| crystal | space group | system | theory | volume [Å³/atom] |
|---|---|---|---|---|
| CsTlBr3 | Pm-3m | -3% uniaxial strain along [110] | GGA-PBE | 40 |
| MgZnSnO4 | Imma | +3% biaxial strain in the (001) plane | SevenNet-0 (machine-learned potential) | 12 |